formula & symmetry & theory & shear elastic modulus [GPa] & modulus of elasticity [GPa] & Poisson's ratio σ & density [g/cm3] & incompressibility K [GPa] & universal anisotropy index (5G_V/GR + KV/KR − 6) & experiment \\
\hline
WMo₄Al & C2/m, No. 12 & r²SCAN & 117 & 302 & 0.29 & 10.6 & 243 & 0.03 & - \\
Rb₂BaTa₂O₇ & I4/mmm, No. 139 & r²SCAN & 52.4 & 133 & 0.27 & 7.03 & 87.4 & 2.7 & - \\
CaMgNiGe₂ & I4̄m2, No. 119 & r²SCAN & 46.8 & 117 & 0.25 & 4.82 & 75.7 & 0.08 & - \\
Sc₃TiTa₃N₈ & R3̄m, No. 166 & r²SCAN & 181 & 440 & 0.21 & 8.30 & 254 & 0.10 & - \\
rubidium arsenate & Pnma, No. 62 & r²SCAN & 16.0 & 41.7 & 0.30 & 4.02 & 35.1 & 0.19 & - \\
CaAu₂F₈ & I422, No. 97 & r²SCAN & 18.3 & 47.7 & 0.30 & 5.87 & 39.2 & 0.54 & - \\
YCo₂AsN & Cmcm, No. 63 & r²SCAN & 82.2 & 210 & 0.28 & 7.38 & 159 & 0.22 & - \\
Ba5Zr2N6 & P-1 & r²SCAN & 26.7 & 69.7 & 0.31 & 5.58 & 59.4 & 0.55 & - \\
MgRu₂Sn₂ & P4/mbm, No. 127 & r²SCAN & 50.9 & 137 & 0.34 & 8.65 & 146 & 1.2 & - \\
PbMo6Se8 & R-3 & r²SCAN & 23.0 & 61.6 & 0.34 & 7.25 & 60.8 & 1.6 & Pb0.5Mo3Se4 (alloy, rhombohedral, R-3): density = 7.42 g/cm³ (directly measured density) \\
NbMoC & Fdd2, No. 43 & r²SCAN & 142 & 364 & 0.28 & 8.46 & 273 & 0.06 & - \\
Sn₅Sb₄As & I4/mmm, No. 139 & r²SCAN+rVV10 & 34.3 & 87.1 & 0.27 & 6.98 & 62.8 & 1.3 & - \\
In₂SnGeP₄ & Fmm2, No. 42 & r²SCAN & 32.6 & 82.1 & 0.26 & 4.69 & 51.0 & 1.4 & - \\
BaMg₂Sn₂O₇ & I4/mmm, No. 139 & r²SCAN & 97.3 & 241 & 0.24 & 6.01 & 154 & 0.03 & - \\
sodium aluminum hexahydride & Fm3̄m, No. 225 & r²SCAN & 16.2 & 41.6 & 0.29 & 1.49 & 32.4 & 0.67 & Na3AlH6 (P21/c): density = 1.45 g/cm³ \\
Y₄N₃S & R3̄m, No. 166 & r²SCAN & 102 & 246 & 0.21 & 5.52 & 142 & 0.03 & - \\